Calculated properties

Calculations on Sr2IrGa (R3m) with GAM (remark: doubtful) yield a ⟨v_F⟩ of 3.578 10⁵ m/s.

Calculations on Y2SeS2 (C2/m) with r²SCAN yield an enthalpy of formation of -2.4 eV atom⁻¹.

With PBEsol, we obtain for Zn₃MgSe₂Te₂ (No. 156) (-3.6% biaxial strain in the (0001) plane) a min. optical phonon freq. at Γ (imag. as negative) of 24.52 1/cm.

Calculations on Ga₃Al₃InP₄Sb₃ (No. 8) (+1.5% biaxial strain in the (001) plane) with SevenNet-0+D3(BJ) (machine-learned potential) yield a min. optical phonon freq. at Γ (imag. as negative) of 38.05 1/cm.

Calculations on NbWS₄ (No. 187) with GFN1-xTB (tight binding) yield an electronic density of states near the Fermi level (within about 0.2 eV) of 0.742 states/eV per atom.

Calculations on SrRhCoP2 (I-4m2) with HSE06 (remark: without LO-TO splitting) yield a top zone-centre optical mode of 412 1/cm.

Calculations on L10 RhMn with r2SCAN+rVV10 yield a computed VBM–CBM gap of 0.0 eV.

With HSE06, we obtain for Sn₂ZnTi₆ (No. 189) a computed VBM–CBM gap of 0.0 eV.

Calculations on AuInI₂ (No. 12) with PBEsol yield a min. optical phonon freq. at Γ (imag. as negative) of 26.97 1/cm.

With PBEsol, we obtain for ZnSiO₃ (zinc metasilicate) (No. 161) a hole effective mass (harmonic mean over directions) of 1.986 m_e, a Voigt–Reuss–Hill shear modulus of 146.0 GPa, a polycrystalline Young's modulus (Hill) of 366.5 GPa, an elastic constant C11 of 511.2 GPa and an elastic constant C12 of 191.7 GPa.

With HSE06, we obtain for In4Al3NP6 (R3m) an enthalpy of formation of -0.3 eV atom⁻¹.

With HSE06, we obtain for ZnPb3S4 (C2/m) (remark: doubtful: it relaxed to a cell whose proportions differ from the given one's by over 8%) an enthalpy of formation of -0.6 eV atom⁻¹.

With PBEsol, we obtain for Sc4BiSb3S4 (I4mm) an enthalpy of formation of -1.3 eV atom⁻¹.

With PBEsol, we obtain for Ga₄In₂PSb₅ (No. 156) an elastic constant C44 of 22.21 GPa, a VRH Poisson's ratio of 0.269, an estimated Vickers hardness (empirical correlation) of 4.216 GPa, an isotropic aggregate V_P of 4.014 km s⁻¹, a polycrystalline shear wave velocity of 2.256 km s⁻¹ and a Debye temperature from elastic constants of 243.4 K.

With SCAN0, we obtain for HfMgN₂ (No. 166) (at 2.5 GPa) a computed smallest direct gap of 4.544 eV.

With HSE06, we obtain for NiSnF6 (R-3) (-2% uniaxial strain along [0001]) a net spin moment of 0.2 Bohr magnetons per atom.

Calculations on scheelite SrWO4 (I41/a) (-1.6% uniaxial strain along [110]) with SCAN0 yield a computed smallest direct gap of 7.088 eV.

Calculations on Mg3BN3 (P63/m) with DSH yield a computed VBM–CBM gap of 3.6 eV.

Calculations on Ta2WTiC2 (Pm) with PBEsol yield a cell volume per atom of 13 Å^3/atom.

Calculations on AlGa₃N₂P₂ (No. 35) with HSE06 yield a computed smallest direct gap of 0.397 eV, a Voigt–Reuss–Hill shear modulus of 74.24 GPa, a polycrystalline Young's modulus (Hill) of 186.1 GPa, a VRH Poisson's ratio of 0.254, an estimated Vickers hardness (empirical correlation) of 11.21 GPa and an isotropic aggregate V_P of 7.129 km s⁻¹.

Calculations on Al₆AgCuTi₄ (No. 12) with SCAN yield an electronic density of states near the Fermi level (within about 0.4 eV) of 0.480 states/eV per atom.

With PET-OMAD-S+D3(BJ) (machine-learned potential), we obtain for Ga₅AsSb₄ (No. 44) (remark: without LO-TO splitting) a top zone-centre optical mode of 254 1/cm.

Calculations on Ba₂SnO₄ (barium orthostannate) (No. 70) with PBEsol (remark: without LO-TO splitting) yield a top zone-centre optical mode of 643 1/cm.

Calculations on Ti2PdAgAl2 (P-6m2) with PBEsol yield a compression modulus of 136 GPa.